Calculated properties

Q: What does hybrid DFT (HSE06) give for Cs2Hg2Te3 [C2/m]?
A: The average volume per atom is 43.5 A^3/atom.

Q: What does DFT (PBEsol) give for ordered Y2Hf1.5Zr1.5O9 [#8]?
A: The average volume per atom is 13.9 A^3/atom.